Calculations on CaIrP (space group P213) with r2SCAN+rVV10 yield an electronic DOS in a window of about ±0.4 eV centered on the Fermi energy of 0.227 states/eV per atom.
With HSE06, we obtain for the point defect Au_Fe (site 2 of 2) in MnFe6Ga (space group P-6m2) (1 in 18) an electronic DOS in a window of about ±0.4 eV centered on the Fermi energy of 0.348 states/eV per atom, a spin polarisation in the vicinity of the Fermi level of -34.41 %, a total magnetization of the cell of 59.65 Bohr magnetons and a maximum spin magnetic moment on a single atom of 3.846 Bohr magnetons.